At the r2SCAN+rVV10 level, a Pca2_1 Hf0.5Zr0.5O2 (111) slab in vacuum (5 cation layers) (spontaneous polarization along c, Hf/Zr/Hf/Zr plane sequence, top and bottom surfaces each with 3 NH3 added per 45 Å²) (remark: not checked against measurements) shows an effective coordination number CN_eff for cation plane 1, starting from the surface with positive polarization charge of 6.3, an effective coordination number CN_eff for cation plane 2, starting from the surface with positive polarization charge of 6.7, an effective coordination number CN_eff for cation plane 3, starting from the surface with positive polarization charge of 6.6, an effective coordination number CN_eff for cation plane 4, starting from the surface with positive polarization charge of 6.6 and an effective coordination number CN_eff for cation plane 5, starting from the surface with positive polarization charge of 6.5.

At the r2SCAN+rVV10 level, a Pca2_1 ZrO2 (101) slab in vacuum (8 cation layers) (polar axis along c, 3 H2O adsorbed on each surface and 1 H⁺ transferred from the positive to the negative surface per 37 Å² cell) (remark: not checked against measurements) shows an effective coordination number CN_eff for cation plane 1, starting from the surface with positive polarization charge of 6.0, an effective coordination number CN_eff for cation plane 2, starting from the surface with positive polarization charge of 7.0, an effective coordination number CN_eff for cation plane 3, starting from the surface with positive polarization charge of 6.8, an effective coordination number CN_eff for cation plane 4, starting from the surface with positive polarization charge of 6.8, an effective coordination number CN_eff for cation plane 5, starting from the surface with positive polarization charge of 6.8 and an effective coordination number CN_eff for cation plane 6, starting from the surface with positive polarization charge of 6.8.

At the r2SCAN+rVV10 level, a freestanding (-111)-oriented monoclinic HfO2 (P21/c) thin film with a thickness of 5 cation layers (after adsorption of 1 H2O per 44 Å² on each of the two surfaces) (remark: not checked against measurements) shows a CN_eff (cation layer 1 from the surface, two-face average) of 6.5, a CN_eff (cation layer 2 from the surface, two-face average) of 6.8 and a CN_eff (cation layer 3 from the surface, two-face average) of 6.7.